Computed values

r²SCANh run on monoclinic SnIBr2 (space group #12) finished: theoretical energy band gap = 2.89 eV